[DD-PBE0 on HSE06 geometries] HfZrO4 [Pc], Ta_Hf–Al_Hf complex, polar orthorhombic phase, Hf and Zr in alternate (001) planes, charge +1, spin 1/2, about C1 symmetry, nucleus: Ta with 7 O at 1.92 to 2.28 Å, part of the defect, 4.18 Å from the atom with the most spin (remark: transition-metal guests' couplings missed their lab check; the PAW potential made test molecules' isotropic parts too large; the isotropic part lacks core polarization): ¹⁸¹Ta isotropic hyperfine constant a = -0.02 MHz
[HSE06] monoclinic ZrO2 [P21/c], Ta_Zr–Cl_O complex, charge 0, spin 1, on the O site with 3 Zr at a mean 2.09 Å, about C1 symmetry, nucleus: Ta with 6 O at 2.10 to 2.22 Å and 1 Cl at 2.36 Å, part of the defect and with the most spin (remark: transition-metal guests' couplings missed their lab check; much of the isotropic part may be the PAW potential's error; the PAW potential made test molecules' isotropic parts too large; the orbital term is left out, and may be large; the isotropic part lacks core polarization; in a test radical the isotropic part was over 25% off the all-electron value): ¹⁸¹Ta isotropic hyperfine constant a = -372 MHz
[PBEsol on HSE06 geometries] polar orthorhombic HfO2 [Pca21], Ta_Hf–C_O complex, charge 0, spin 1/2, on the O site with 3 Hf at a mean 2.10 Å, about C1 symmetry, nucleus: Ta with 1 C at 1.96 Å and 6 O at 2.04 to 2.25 Å, part of the defect, 1.96 Å from the atom with the most spin (remark: transition-metal guests' couplings missed their lab check; this charge is never the stable one; much of the isotropic part may be the PAW potential's error; the PAW potential made test molecules' isotropic parts too large; the electron may be partly the host's own; the orbital term is left out, and may be large; the isotropic part lacks core polarization): ¹⁸¹Ta isotropic hyperfine constant a = -43.2 MHz
[DD-PBE0 on HSE06 geometries] α-Al2O3, Ta_Al, charge -3, spin 1/2, about C1 symmetry, nucleus: Ta with 6 O at 2.10 to 2.24 Å, part of the defect and with the most spin (remark: transition-metal guests' couplings missed their lab check; this charge is never the stable one; much of the isotropic part may be the PAW potential's error; the PAW potential made test molecules' isotropic parts too large; the orbital term is left out, and may be large; the isotropic part lacks core polarization): ¹⁸¹Ta isotropic hyperfine constant a = -302 MHz